Calculated properties

| Compound | Symmetry | Case | Theory | Remark | Result |
|---|---|---|---|---|---|
| YNbO4 | P-4m2 | on the lattice of ScNbO4 | DFT (PBEsol) | - | mean distance to the closest neighbouring atom 2.078 Å; average distance from the Y site to its 4 nearest neighbors 2.145 Å |
| titanium tin sulfide (TiSnS₄) | - | two-dimensional crystal, ε_biax = -2.4% in plane | DFT (PBE) | - | mean distance to the closest neighbouring atom 2.467 Å; distance between the outermost atomic planes 2.979 Å; min. S–1NN distance 2.439 Å; longest S bond length in the first coordination shell 2.595 Å |
| LiMgGa2Ge2 | P3m1 | +2.25% shear strain between [0001] and [1-100] | DFT (PBEsol) | - | mean distance to the closest neighbouring atom 2.675 Å; min. Li–1NN distance 2.813 Å; longest Li bond length in the first coordination shell 3.302 Å |
| barium zirconium tin oxide (Ba₂ZrSnO₆) | #12 | lattice parameters set to Pb₂ZrSnO₆ values | DFT (PBEsol) | - | mean distance to the closest neighbouring atom 2.229 Å; average distance from the Ba site to its 5 nearest neighbors 2.912 Å |
| scandium aluminum indium oxide (ScAlIn₂O₆) | #146 | -4.5% strain along [0001], no Poisson relaxation | DFT (PBEsol) | - | mean distance to the closest neighbouring atom 1.957 Å; min. Sc–1NN distance 2.024 Å; longest Sc bond length in the first coordination shell 2.146 Å |
| yttrium indium gallium oxide (YInGa₂O₆) | #164 | under biaxial strain of +3% in the (0001) plane, other dimensions fixed | DFT (PBEsol) | - | mean distance to the closest neighbouring atom 2.020 Å; min. Ga–1NN distance 1.925 Å; longest Ga bond length in the first coordination shell 2.031 Å |
| O₅SbV | #38 | +6.75% shear deformation between [001] and [010] | DFT-LDA | doubtful | mean distance to the closest neighbouring atom 1.801 Å; min. Sb–1NN distance 1.858 Å |
| monoclinic potassium hexachlorostannate | - | under biaxial strain of +2.4% in the (010) plane, other dimensions fixed | r2SCAN meta-GGA | - | mean distance to the closest neighbouring atom 2.624 Å; min. Sn–1NN distance 2.453 Å; longest Sn bond length in the first coordination shell 2.458 Å |
| MnBi2S4 | - | sheet, -0.5% biaxial strain in its plane | DFT (PBEsol) | - | mean distance to the closest neighbouring atom 2.645 Å; distance between the outermost atomic planes 9.572 Å; min. S–1NN distance 2.589 Å; longest S bond length in the first coordination shell 2.688 Å |
| In5GaSb6 | C2/m | +3.6% shear strain between [010] and [001] | r2SCAN meta-GGA | - | mean distance to the closest neighbouring atom 2.962 Å; min. In–1NN distance 2.993 Å; longest In bond length in the first coordination shell 3.097 Å |
| silver lithium bismuth antimonide (Ag₂Li₄BiSb) | #129 | +1% strain along [100], no Poisson relaxation | DFT (PBEsol) | - | mean distance to the closest neighbouring atom 2.863 Å; min. Bi–1NN distance 2.909 Å; longest Bi bond length in the first coordination shell 3.079 Å |
| calcite calcium carbonate | - | under biaxial strain of +1.6% in the (0001) plane, other dimensions fixed | r2SCAN meta-GGA | - | mean distance to the closest neighbouring atom 1.515 Å; min. O–1NN distance 1.294 Å; longest O bond length in the first coordination shell 1.294 Å |
| 3R-WS2 | R3m | +2% biaxial strain in the (10-10) plane, other dimensions held | PBE+D3(BJ) | - | mean distance to the closest neighbouring atom 2.407 Å; min. W–1NN distance 2.407 Å; longest W bond length in the first coordination shell 2.421 Å |
| ordered MoSe₀.₅Te₁.₅ | #156 | +2% strain along [0001], no Poisson relaxation | rVV10 | - | mean distance to the closest neighbouring atom 2.707 Å; min. Se–1NN distance 2.604 Å; longest Se bond length in the first coordination shell 2.604 Å |
| titanium dioxide (TiO₂) | #141 | lattice parameters set to HfO₂ values | DFT (PBEsol) | - | mean distance to the closest neighbouring atom 2.067 Å; average distance from the Ti site to its 6 nearest neighbors 2.073 Å |
| HfSSe₃Sn | - | two-dimensional crystal | DFT (PBE) | - | mean distance to the closest neighbouring atom 2.634 Å; distance between the outermost atomic planes 3.441 Å; a-axis length 3.753 Å; length of lattice vector b 13.33 Å; average distance from the Sn site to its 6 nearest neighbors 2.720 Å |